Simulation summary

Q: What does r²SCAN-D4//ωB97X-D3(BJ) give for the gas-phase dissociative ionization e⁻ + Rh(allyl)(CO) → Rh(CO) + allyl⁺ + 2 e⁻ (remark: not checked against measurements)?
A: The thermodynamic threshold energy at 0 K is 11.22 eV.

Q: What does CCSD(T)//ωB97X-D3(BJ) give for the reaction BH(AsH3)(g) + e⁻ → B(AsH3)⁺(g) + H(g) + 2e⁻ (remark: not checked against measurements; a ground state's spin is unsure; a species has a lower, rearranged form; the neutral has a lower form)?
A: The thermodynamic threshold energy at 0 K is 10.15 eV.

Q: What does ωB97M-V//ωB97X-D3(BJ) give for the gas-phase dissociative electron attachment e⁻ + SiF2(NHtBu) → SiF2 + NHtBu⁻ (remark: not checked against measurements)?
A: The thermodynamic threshold energy at 0 K is 1.42 eV.

Task: estimate the r²SCAN-D4//ωB97X-D3(BJ) result for the gas-phase ion-pair formation e⁻ + SiH3(OSiMe3) → SiH3⁻ + OSiMe3⁺ (rearranged) + e⁻ (remark: not checked against measurements).
Answer: thermodynamic threshold energy at 0 K 10.03 eV